{"compound": "an O vacancy in amorphous InGaZnO4 of low density (5.24 g/cm³)", "system": "mean over samples", "method": "r2SCAN + transition-state theory", "remark": "a learned potential made the glass; not checked against measurements", "log10 of the defect's diffusivity in cm²/s (at 100 °C, Fermi level at the conduction band minimum, with trapping at charge 0)": -22.3, "log10 of the defect's diffusivity in cm²/s (at 200 °C, Fermi level at the conduction band minimum, with trapping at charge 0)": -17.8, "log10 of the defect's diffusivity in cm²/s (at 300 °C, Fermi level at the conduction band minimum, with trapping at charge 0)": -14.9, "log10 of the defect's diffusivity in cm²/s (at 400 °C, Fermi level at the conduction band minimum, with trapping at charge 0)": -12.9}